Simulation summary

bare β-Si3N4(0001), Cl atom (in BCl2; bonded to B) of reacted BCl3 (split into BCl2 (on N and Si) and Cl (on Si)), coverage 0.67 per nm² by r²SCAN on r²SCAN+rVV10 geometries (remark: the surface is metastable, as it has a lower form; other products may be lower) -> ground-state QTAIM charge of Cl -0.68 e, Bader charge of Cl with the core hole (hole charge included) 0.04 e, number of electrons gained by the adsorbate on core-hole formation from Bader analysis, which overestimates the charge transfer 0.23
clean RuAl(110) surface, C atom (bonded to 3 H and C; one of 2 alike) of intact adsorbed AlMe2(OiPr), coverage 1.00 per nm² by r²SCAN+rVV10 (remark: at best metastable, as a reacted form is lower) -> smallest bond length d(C–H) 1.09 Å, max. C-H bond distance 1.12 Å, d(C–C) 1.51 Å, height above the topmost non-hydrogen atom of the adsorbate-free surface 3.0 Å
gaseous SCl3, name: sulfur trichloride by B2GP-PLYP-D3(BJ)//ωB97X-D3(BJ) -> adiabatic ionization energy 7.97 eV, adiabatic electron affinity 3.90 eV
a-HfO2 (6.7 OH/nm²), reaction O-[C5H13O2Si]* + MoO2Cl2 → O-MoOCl2(O[C5H13O2Si])* at a full inhibitor layer of trimethoxy(propyl)silane (bound by Si(nPr)(OMe)3 + H* → SiC5H13O2* + CH4O; 2.5 per nm²), 1.19 nm² cell, gas at 10 Pa by transition-state theory on optB88-vdW//r²SCAN+rVV10 (remark: not checked against measurements; an unconfirmed saddle; one patch of a glass that a learned potential made; with estimated vibrations) -> lg(k/s⁻¹) for the reaction starting from the adsorbed state, 400 °C 3.1
As2Se3 in the amorphous state, reaction As-As + H2O → As-OH + H-As of one molecule with one As-As bond, at one 2.57 Å bond picked as typical, with the attacked As bonded to 2 Se and 1 As, and the leaving As to 2 Se and 1 As at angles of 96° and 97° to the bond by rev-vdW-DF2 on r²SCAN+rVV10 geometries (remark: not checked against measurements; a learned potential made the glass) -> E(pre-reaction complex) − E(empty glass) − E(free molecule) -0.20 eV
the gas-phase dissociation MoCl(OH) → Mo(OH) + Cl by PBE0-D3(BJ)//ωB97X-D3(BJ) (remark: not checked against measurements) -> bond cleavage energy at 0 K 4.20 eV
amorphous indium gallium zinc oxide with an atomic ratio of In:Ga:Zn = 2:1:1, In atom (with a share of the trapped electrons; neighbours O at 2.11, 2.13 and 2.21 Å; nearest metal In at 2.93 Å; 2.74 Å from the defect) at interstitial H (charge -1; as a hydroxyl; nearest metals Ga at 2.5 Å, Ga at 2.6 Å, In at 2.7 Å, In at 2.7 Å and In at 2.8 Å) by LAK ΔSCF on r²SCAN geometries (remark: not checked against measurements; a learned potential made the glass; metals trap two of the electrons, and in HSE06 such forms are almost never as stable as charge +1; includes a lasting rearrangement of the glass; without the cell's charged background, about 0.2 eV higher per unit of positive charge) -> In 3d core-level binding energy shift relative to the In average in the defect-free film -0.13 eV
gaseous TiBr4, 10 Pa in 100 Pa of N2 by unimolecular rate theory on PBE0-D3(BJ) (remark: the same calculation in ωB97M-V missed its lab check on main-group rates) -> lg(k_upper / s⁻¹) at 100 °C, one-step unimolecular decomposition, sum over channels -25.3, lg(k_upper / s⁻¹) at 200 °C, one-step unimolecular decomposition, sum over channels -16.9, lg(k_upper / s⁻¹) at 300 °C, one-step unimolecular decomposition, sum over channels -11.6, lg(k_upper / s⁻¹) at 400 °C, one-step unimolecular decomposition, sum over channels -7.9, temperature where the upper bound to the summed rate of one-step unimolecular decomposition pathways equals 0.01 s⁻¹ 690 °C
amorphous indium gallium zinc oxide with an atomic ratio of In:Ga:Zn = 2:2:1, O atom (neighbours Ga at 1.80 Å (which has 4 O), Zn at 1.96 Å (4 O), In at 2.16 Å (6 O); H at 2.27 Å; 2.28 Å from the defect) at interstitial H (charge -1; as H on metal; nearest metals In at 1.8 Å, In at 2.0 Å, Ga at 2.8 Å, In at 3.1 Å and Zn at 3.2 Å) by DFT-r2SCAN (remark: not checked against measurements; a learned potential made the glass; usually not the lowest form at this charge; without the cell's charged background, about 0.2 eV higher per unit of positive charge; with the core hole its sign may differ) -> O 1s XPS binding energy shift (initial-state approximation) referenced to the mean of all O sites in the defect-free film -0.30 eV, initial-state O 1s core-level binding energy shift relative to the same atom in the defect-free structure -0.54 eV
cubic Al (Fm-3m), in tension along [211], other stresses relaxed by DFT-PBEsol (remark: the same calculation in r2SCAN missed its lab check; in r2SCAN an instability sets in before the peak) -> theoretical tensile strength, taken at the first true-stress peak 7.43 GPa
gas-phase silylation reaction Ir(CH2CHCH2)(CO)3 + Si2H6 → Ir(SiH3)(CO)3 + SiH3CH2CHCH2 by CCSD(T)//ωB97X-D3(BJ) (remark: not checked against measurements) -> Δ_rH(298 K) -13.8 kJ mol⁻¹
O3* decomposition to O2* + O* over Ru(0001) in the presence of coadsorbed ethylcyclopentadienyl (EtCp) at 1.3 nm⁻², 1.59 nm² cell by optB88-vdW//rev-vdW-DF2 (remark: the same calculation in rev-vdW-DF2 missed its lab check on clean surfaces' barriers; an adsorbed state may be short-lived; only a state on top of the layer, and a chemisorbed one may have been missed; no saddle, as the path falls straight to the products; a reactant or product has no intact minimum; further bonds break past the saddle) -> highest energy on the proposed pathway, referenced to products adsorbed on separate slabs 0.95 eV
otherwise bromine-terminated Si(001) 2x1 surface, reaction Si2H6(g) → SiH3* + SiH3* (dissociative adsorption) at the two atoms of one dimer (bare Si and bare Si), 2.36 nm² cell by r²SCAN+rVV10 -> ZPE shift of the forward reaction barrier, from the adsorbed state -0.03 eV, change in the transition-state energy on including ZPE, versus separated reactants 0.01 eV, zero-point energy correction to the adsorption energy before reaction 0.04 eV, ΔE_ZPE of the product state, referenced to the separated reactants 0.09 eV
the third transition state in the aqueous cleavage of the Si-H bond of Si(OH)2F-H by OH⁻, 3 further explicit waters, etchant at 1 mol/L, associative path; at this point: H transfer by ωB97M-V/SMD//B3LYP-D4 -> IAO-derived charge of the silicon center 1.96 e, charge of the departing H atom in the intrinsic atomic orbital basis -0.45 e
the gas-phase dissociative electron attachment e⁻ + SnCl3(OSiH3) → SnCl3⁻ + SiH3O by ωB97M-V//ωB97X-D3(BJ) (remark: not checked against measurements) -> thermochemical threshold E_th(0 K) -0.32 eV
the reactant complex of the gas-phase reaction HfI4 + SiCl(OSiH3)3 → HfClI3 + SiI(OSiH3)3, singlet; second reactant: a molecular model of a chloride; surface modeled: silica by ωB97X-D3(BJ) -> ΔS with respect to the free reactants at 298 K and 1 bar -223.9 J/(mol K), Hf–O bond length (additional bond between the reactants) 2.31 Å, MBO(Hf–O) for the additional bond between reactants 1 and 2 0.28, net charge of the first reactant fragment from Hirshfeld population analysis -0.22 e
amorphous In-Zn oxide (In:Zn = 1:3), H atom (neighbours Zn at 1.71 Å (which has 4 O), Zn at 2.13 Å (4 O); nearest O at 2.48 and 2.51 Å) with the most spin in its sphere at interstitial H (charge 0; as H on metal; nearest metals Zn at 1.7 Å, Zn at 2.1 Å, Zn at 2.5 Å, Zn at 2.8 Å and Zn at 3.1 Å) by DFT-r2SCAN (remark: a learned potential made the glass; the structure isn't a minimum in HSE06; this form is never the stable one in HSE06) -> spin-up minus spin-down s-electron count in the atomic PAW sphere 0.203 electrons
α-quartz SiO2 (P3221), (Ge_Si–O_i) defect complex, charge -1, spin 1/2, about C1 symmetry, nucleus: Si with 5 O at 1.64 to 1.79 Å, 1.7 Å from the atom with the most spin by r²SCAN on HSE06 geometries -> atomic spin population (Voronoi partitioning) -0.015 electrons
regular Si-O bond near the interface of SiO2 on Si(001), 0.7 Å into the amorphous SiO2 from interface 1, total charge 0, reaction: among the atoms of Si-O + H2O, a step that breaks O-H and forms Si-O and O-H by r²SCAN + harmonic transition-state theory (remark: one path at one site in one model; a more direct path may be much lower; the reactants have a lower arrangement; only H's modes are counted; no tunnelling; not checked against measurements) -> forward-rate isotope ratio, H over D, at T = 125 °C 3.5, forward-rate isotope ratio, H over D, at T = 400 °C 2.3
dissociation of adsorbed Ru(PF3)2 into adsorbed Ru(PF3) and adsorbed PF3 on the Ru/Si-terminated (110) surface of CsCl-type RuSi by rev-vdW-DF2 (remark: this method puts whole depositions too far uphill) -> reaction energy with each species adsorbed separately 0.31 eV
gaseous 2-butyne, C atom (bonded to 2 C; one of 2 alike), isolated molecule by RPBE ΔSCF on r²SCAN+rVV10 geometries -> C 1s binding energy (referenced to the vacuum level, calibrated to one measured line) 290.00 eV, C 1s BE shift from C with 4 bonded H neighbors in CH4 vapor -0.84 eV
isolated neutral Te–Ba diatomic system, lowest electronic state found, spin-unrestricted by scalar-relativistic r²SCAN -> net number of unpaired spins at a separation of 1.6 Å 2, net number of unpaired spins at a separation of 1.8 Å 2, net number of unpaired spins at a separation of 2 Å 0.00, net number of unpaired spins at a separation of 2.2 Å 0.00, net number of unpaired spins at a separation of 2.4 Å 0.00, net number of unpaired spins at a separation of 2.6 Å 0.00
the reactant complex of the gas-phase insertion SiHCl3 + SiH2 → SiH3SiCl3, singlet by r²SCAN-D4//ωB97X-D3(BJ) (remark: not checked against measurements) -> ΔH(298 K) relative to separated reactants -37.6 kJ mol⁻¹
hydroxylated alpha-Al2O3 (0001) carrying 15.3 × 10¹⁴ bridging OH/cm², band of the torsion of CH3 bonded to Si (3 modes per cell) at the reacting site after the step O-H* + SiMe2(NMe2)2 → O-SiMe2(NMe2)* + HNMe2, 1.4 nm² cell by DFT-PBEsol (remark: such values missed their lab check in r2SCAN+rVV10; the product may have lower forms; less sure, as it couples to atoms that were held) -> mean harmonic wavenumber weighted by IR intensity 325 cm⁻¹